Computed values

monoclinic HfO2 (space group P21/c), interstitial O, charge -2 | r²SCAN (remark: such values missed their lab check) | O 1s initial-state CLS (binding-energy scale, perfect-crystal reference) of one atom at a distance of 0.0 Å from the defect centre: -1.35 eV | O 1s initial-state CLS (binding-energy scale, perfect-crystal reference) of one atom at a distance of 2.3 Å from the defect centre: -0.88 eV | O 1s initial-state CLS (binding-energy scale, perfect-crystal reference) of one atom at a distance of 2.4 Å from the defect centre: -0.69 eV | O 1s initial-state CLS (binding-energy scale, perfect-crystal reference) of one atom at a distance of 2.5 Å from the defect centre: -0.60 eV | initial-state O 1s BE shift vs. pristine bulk (one atom at 2.6 Å from the defect center, lower-valued of 2 distinct environments there): -0.61 eV | O 1s BE shift vs. defect-free bulk in the initial-state approximation (single atom 2.6 Å from the defect centre, higher-valued of 2 environments at this distance): -0.46 eV